HSE06 gives N on O's site next to Si on Zr's site in monoclinic ZrO2 (P21/c) (in its lowest form at each charge) (remark: the supercell may bias an open shell's anisotropy; a charge isn't stable at this strain; not checked against measurements) a change in formation energy at a hydrostatic volume change of -1.5% (charge +2, Fermi level at the valence band top) of 35 meV, a change in formation energy at +2% biaxial strain in the (001) plane (charge +2, Fermi level at the valence band top) of -21 meV and a change in formation energy at +1% strain under uniaxial stress along [100] (charge +2, Fermi level at the valence band top) of 51 meV.

HSE06 gives Mg incorporated on the Al sublattice complexed with an interstitial H atom (Mg(Al)–Hᵢ) in rhombohedral LAO (most stable geometry for each charge state) (remark: rough, as the host's stress is far from linear; not checked against measurements) a change in formation energy at a hydrostatic volume change of -1.5% (charge -2, Fermi level at the valence band top) of 285 meV, a change in formation energy at a hydrostatic volume change of +1.5% (charge -2, Fermi level at the valence band top) of -285 meV, a change in formation energy at +2% biaxial strain in the (001) plane (charge -2, Fermi level at the valence band top) of -781 meV and a change in formation energy at -1% strain under uniaxial stress along [100] in the most favourable orientation (charge -2, Fermi level at the valence band top) of -167 meV.